the gas-phase dissociative electron attachment e⁻ + SnMe3(NiPr2) → SnMe2(NiPr2) + CH3⁻ was studied in r²SCAN-D4//ωB97X-D3(BJ) (remark: not checked against measurements), where its minimum energy thermochemically required for the reaction at 0 K equals 2.59 eV.

Within ωB97M-V//ωB97X-D3(BJ), the gas-phase dissociative ionization e⁻ + BMe2(CH2SiMe3) → BMe(CH2SiMe3)⁺ + CH3 + 2 e⁻ (remark: not checked against measurements) is found to have a minimum energy thermochemically required for the reaction at 0 K of 9.77 eV.

the gas-phase ion-pair formation e⁻ + Co(acac)(C4H6) → Co(C4H6)⁺ + acac⁻ + e⁻ (acac: acetylacetonato, ligand: butadiene) was studied in ωB97M-V//ωB97X-D3(BJ) (remark: not checked against measurements; spin-contaminated), where its minimum energy thermochemically required for the reaction at 0 K equals 7.85 eV.

the gas-phase ion-pair formation e⁻ + InCl2(iPr-amd) → InCl2⁻ + iPr-amd⁺ (rearranged) + e⁻ (iPr-amd: N,N'-diisopropylacetamidinato) was studied in B2GP-PLYP-D3(BJ)//ωB97X-D3(BJ) (remark: not checked against measurements), where its minimum energy thermochemically required for the reaction at 0 K equals 5.90 eV.

the gas-phase dissociative electron attachment e⁻ + WHEt5 → WHEt4 + C2H5⁻ was studied in ωB97M-V//ωB97X-D3(BJ) (remark: not checked against measurements), where its minimum energy thermochemically required for the reaction at 0 K equals 1.74 eV.

the gas-phase dissociative ionization e⁻ + ScH(OiPr)2 → Sc(OiPr)2 + H⁺ + 2 e⁻ was studied in ωB97M-V//ωB97X-D3(BJ) (remark: not checked against measurements), where its minimum energy thermochemically required for the reaction at 0 K equals 16.58 eV.

Within CCSD(T)//ωB97X-D3(BJ), the dissociative attachment process e + SbH2(NiPr2) → H⁻ + SbH(NiPr2) in the gas phase (remark: not checked against measurements) is found to have a minimum energy thermochemically required for the reaction at 0 K of 1.87 eV.

the gas-phase ion-pair formation e⁻ + Pt(vtms)(CO)2 → Pt(CO)2⁻ + SiMe3(vinyl)⁺ + e⁻ (vtms: vinyltrimethylsilane) was studied in PBE0-D3(BJ)//ωB97X-D3(BJ) (remark: not checked against measurements), where its minimum energy thermochemically required for the reaction at 0 K equals 9.24 eV.

the gas-phase ion-pair formation e⁻ + IrCp(PH3) → IrCp⁻ + PH3⁺ + e⁻ was studied in CCSD(T)//ωB97X-D3(BJ) (remark: not checked against measurements), where its minimum energy thermochemically required for the reaction at 0 K equals 10.96 eV.

the gas-phase dissociative ionization e⁻ + Si(OMe)3(dmp) → Si(OMe)3 + dmp⁺ (rearranged) + 2 e⁻ (dmp: 3-dimethylaminopropyl) was studied in r²SCAN-D4//ωB97X-D3(BJ) (remark: not checked against measurements), where its minimum energy thermochemically required for the reaction at 0 K equals 8.79 eV.

Within CCSD(T)//ωB97X-D3(BJ), the La(NCO)2⁻ + NCO channel of dissociative attachment to La(NCO)3 in the gas phase (remark: not checked against measurements) is found to have a minimum energy thermochemically required for the reaction at 0 K of 3.66 eV.

the gas-phase dissociative ionization e⁻ + Fe(allyl)2 → Fe(allyl) + allyl⁺ + 2 e⁻ was studied in CCSD(T)//ωB97X-D3(BJ) (remark: not checked against measurements; some of this molecule's thresholds have a large triples correction; a ground state's spin is unsure), where its minimum energy thermochemically required for the reaction at 0 K equals 11.55 eV.

the gas-phase dissociative electron attachment e⁻ + Ti(SiH3)(NMe2)3 → Ti(NMe2)3 + SiH3⁻ was studied in r²SCAN-D4//ωB97X-D3(BJ) (remark: not checked against measurements), where its minimum energy thermochemically required for the reaction at 0 K equals 1.19 eV.

Within CCSD(T)//ωB97X-D3(BJ), the gas-phase dissociative ionization e⁻ + As(OEt)3 → As(OEt)2⁺ + OEt + 2 e⁻ (remark: not checked against measurements; a structure keeps a stray imaginary mode) is found to have a minimum energy thermochemically required for the reaction at 0 K of 10.16 eV.

Within CCSD(T)//ωB97X-D3(BJ), the gas-phase ion-pair formation e⁻ + SeMePh → SeMe⁻ + Ph⁺ + e⁻ (remark: not checked against measurements) is found to have a minimum energy thermochemically required for the reaction at 0 K of 9.69 eV.

Within PBE0-D3(BJ)//ωB97X-D3(BJ), the gas-phase dissociative electron attachment e⁻ + VEt3(OH) → VEt2(OH)⁻ (rearranged) + C2H5 (remark: not checked against measurements) is found to have a minimum energy thermochemically required for the reaction at 0 K of 1.12 eV.

the gas-phase ion-pair formation e⁻ + V(OMe)3 → V(OMe)2⁺ + OCH3⁻ + e⁻ was studied in CCSD(T)//ωB97X-D3(BJ) (remark: not checked against measurements), where its minimum energy thermochemically required for the reaction at 0 K equals 9.13 eV.

the gas-phase dissociative ionization e⁻ + Co(allyl)(CO)2 → Co(allyl)(CO)⁺ + CO + 2 e⁻ was studied in CCSD(T)//ωB97X-D3(BJ) (remark: not checked against measurements; some of this molecule's thresholds have a large triples correction), where its minimum energy thermochemically required for the reaction at 0 K equals 9.02 eV.

Within CCSD(T)//ωB97X-D3(BJ), the gas-phase dissociative electron attachment e⁻ + SbCl3(NHMe2) → SbCl2(NHMe2) + Cl⁻ (remark: not checked against measurements) is found to have a minimum energy thermochemically required for the reaction at 0 K of -0.01 eV.

Within B2GP-PLYP-D3(BJ)//ωB97X-D3(BJ), the gas-phase dissociative ionization e⁻ + Zr(vinyl)(NMe2)3 → Zr(vinyl)(NMe2)2⁺ + NMe2 + 2 e⁻ (remark: not checked against measurements) is found to have a minimum energy thermochemically required for the reaction at 0 K of 9.17 eV.

the gas-phase dissociative ionization e⁻ + Mo(NtBu)(NH2) → Mo(NH2)⁺ + NtBu + 2 e⁻ was studied in CCSD(T)//ωB97X-D3(BJ) (remark: not checked against measurements), where its minimum energy thermochemically required for the reaction at 0 K equals 11.70 eV.

Within ωB97M-V//ωB97X-D3(BJ), the gas-phase dissociative ionization e⁻ + Cu(dmae)2 → Cu(dmae) + dmae⁺ (rearranged) + 2 e⁻ (dmae: 2-dimethylaminoethoxo) (remark: not checked against measurements) is found to have a minimum energy thermochemically required for the reaction at 0 K of 8.34 eV.

Within r²SCAN-D4//ωB97X-D3(BJ), the gas-phase dissociative electron attachment e⁻ + Cu(nacnac)(C2H4) → Cu(C2H4)⁻ (as loosely held pieces) + nacnac (nacnac: N,N'-dimethyl-2,4-pentanediiminato) (remark: not checked against measurements) is found to have a minimum energy thermochemically required for the reaction at 0 K of 4.03 eV.

Within PBE0-D3(BJ)//ωB97X-D3(BJ), the gas-phase dissociative ionization e⁻ + Cu(hfac)2 → Cu(hfac) + hfac⁺ (rearranged) + 2 e⁻ (hfac: hexafluoroacetylacetonato) (remark: not checked against measurements) is found to have a minimum energy thermochemically required for the reaction at 0 K of 13.37 eV.